Calculated properties

We ran HSE on substitutional Sr in carbon in Fd-3m, no. 227 (charge state +1, 3 unpaired electrons) (remark: from a small supercell, whose images affect the defect strongly) and found that its on-site force constant of Sr along the softest direction is 25.3 eV/Å², its intermediate principal on-site spring constant k_mid of strontium is 34.3 eV/Å² and its largest eigenvalue of the on-site force-constant matrix of Sr is 34.9 eV/Å².